Calculated properties

With PBEsol, we obtain for AgAuAl2O4 (space group P-6m2) a theoretical band gap of 0.5 eV.